DFT results

rev-vdW-DF2 gives SnWSeTe3 (space group P3m1) (at 3 GPa) a density of states within about 0.2 eV of the Fermi level of 0.401 states/eV per atom.

SCAN predicts that W2AuAl5 (space group P4/mmm) (remark: doubtful) has a density of states within about 0.2 eV of the Fermi level of 0.163 states/eV per atom.